First-principles data

A neutral N vacancy in c-Zr3N4 (I-43d) (28-atom cell, Zr-rich) was studied in LDA (remark: doubtful: it includes the strain energy of another functional's geometry), where its E_f equals -0.1 eV.